Computed values

At the HSE06 on r2SCAN geometries level, a Zn atom (neighbours O at 1.87, 1.93 and 1.99 Å; nearest metal Ga at 3.06 Å; 2.1 Å from the defect) at an O vacancy with one H 3.0 Å away (charge 0; as H on metal; the missing O was bonded to 2 Ga and 1 Zn; the metals nearest to the vacant site are Zn at 2.1 Å, In at 2.1 Å, In at 2.5 Å, Ga at 3.2 Å and Ga at 3.6 Å) in a-InGaZnO (In:Ga:Zn = 2:3:1) (remark: a learned potential made the glass; this form is never the stable one in HSE06) shows a s-channel spin population in the atom's projector augmented-wave sphere of 0.006 electrons, a p-orbital spin population in the atom's PAW sphere of 0.012 electrons and an on-site d spin population (PAW sphere) of 0.010 electrons. At the LAK on r2SCAN geometries level, a Ga atom (neighbours O at 1.83, 1.84, 1.84 and 1.88 Å; nearest metal Ga at 2.77 Å; 2.72 Å from the defect) at an O vacancy holding one H (charge 0; as H on metal; the missing O was bonded to 2 In and 2 Zn; nearest metals Zn at 1.7 Å, Zn at 1.8 Å, Ga at 2.7 Å, In at 2.7 Å and Ga at 3.3 Å) in a-InGaZnO4 (cooling rate 270 K/ps) (remark: a learned potential made the glass; it may ionize in a larger cell; this form is never the stable one in HSE06) shows a s-channel spin population in the atom's projector augmented-wave sphere of 0.005 electrons, a p-orbital spin population in the atom's PAW sphere of 0.004 electrons and an on-site d spin population (PAW sphere) of 0.001 electrons. At the LAK on r2SCAN geometries level, an O atom (neighbours Ga at 1.87 Å (which has 4 O), Ga at 1.94 Å (3 O), Zn at 1.94 Å (3 O); 2.87 Å from the defect) at an O vacancy (charge +1; the missing O was bonded to 2 Ga and 1 Zn; nearest metals Ga at 1.9 Å, Zn at 2.5 Å, Zn at 2.9 Å, Ga at 3.2 Å and Ga at 3.5 Å) in amorphous gallium zinc oxide with an atomic Ga:Zn ratio of 2:1 (remark: a learned potential made the glass; this form is never the stable one in HSE06) shows a s-channel spin population in the atom's projector augmented-wave sphere of 0.016 electrons and a p-orbital spin population in the atom's PAW sphere of 0.056 electrons. At the HSE06 on r2SCAN geometries level, an H atom (neighbours Zn at 1.63 Å (which has 3 O), Zn at 1.70 Å (3 O); nearest O at 2.79 and 2.89 Å) at an O vacancy holding one H (charge 0; as H on metal; the missing O was bonded to 4 Zn; nearest metals Zn at 1.8 Å, Zn at 2.2 Å, Zn at 2.8 Å, Zn at 2.9 Å and In at 3.4 Å) in a-InGaZnO (In:Ga:Zn = 1:3:6) (remark: a learned potential made the glass; it may ionize in a larger cell; this form is never the stable one in HSE06) shows a s-channel spin population in the atom's projector augmented-wave sphere of 0.003 electrons. At the r2SCAN level, an In atom (neighbours O at 2.12, 2.15, 2.17, 2.26 and 2.30 Å; nearest metal Ga at 3.23 Å; 1.9 Å from the defect) at an O vacancy with one H 2.0 Å away (charge 0; as H on metal; the missing O was bonded to 3 In and 1 Zn; the metals nearest to the vacant site are In at 1.9 Å, Ga at 1.9 Å, In at 2.5 Å, In at 3.0 Å and Zn at 3.0 Å) in a-InGaZnO (In:Ga:Zn = 4:1:1) (remark: a learned potential made the glass; the structure isn't a minimum in HSE06; it may ionize in a larger cell; this form is never the stable one in HSE06) shows a s-channel spin population in the atom's projector augmented-wave sphere of 0.041 electrons, a p-orbital spin population in the atom's PAW sphere of 0.040 electrons and an on-site d spin population (PAW sphere) of 0.011 electrons. According to HSE06 on r2SCAN geometries, an H atom (neighbours In at 1.72 Å (which has 4 O), In at 2.18 Å (4 O); nearest O at 2.11 and 2.61 Å) at an O vacancy with one H 2.4 Å away (charge 0; as H on metal; the missing O was bonded to 3 In and 1 Ga; the metals nearest to the vacant site are Ga at 1.6 Å, In at 2.3 Å, In at 2.5 Å, In at 3.6 Å and Ga at 3.8 Å) in amorphous In-Ga-Zn oxide (In:Ga:Zn = 3:1:1) (remark: a learned potential made the glass; it may ionize in a larger cell; this form is never the stable one in HSE06) has a s-channel spin population in the atom's projector augmented-wave sphere of 0.021 electrons. At the LAK on r2SCAN geometries level, an O atom (neighbours Ga at 1.82 Å (which has 3 O), Zn at 1.93 Å (5 O), Ga at 2.00 Å (5 O); 3.63 Å from the defect) at an O vacancy holding one H (charge 0; as H on metal; the missing O was bonded to 3 Ga; nearest metals Ga at 1.8 Å, Ga at 1.9 Å, Ga at 2.5 Å, Ga at 3.0 Å and Zn at 3.0 Å) in amorphous Ga-Zn oxide (Ga:Zn = 5:1) (remark: a learned potential made the glass; this form is never the stable one in HSE06) shows a s-channel spin population in the atom's projector augmented-wave sphere of 0.004 electrons and a p-orbital spin population in the atom's PAW sphere of 0.057 electrons. At the r2SCAN level, an O atom (neighbours Ga at 1.81 Å (which has 4 O), Ga at 1.87 Å (5 O), Ga at 2.01 Å (5 O); 2.74 Å from the defect) at an O vacancy with one H 2.1 Å away (charge 0; as H on metal; the missing O was bonded to 2 Ga; the metals nearest to the vacant site are Ga at 1.2 Å, Ga at 2.2 Å, Ga at 3.2 Å, Ga at 3.5 Å and Ga at 3.5 Å) in am-Ga2O3 (remark: a learned potential made the glass; this form is never the stable one in HSE06) shows a s-channel spin population in the atom's projector augmented-wave sphere of 0.004 electrons and a p-orbital spin population in the atom's PAW sphere of 0.028 electrons.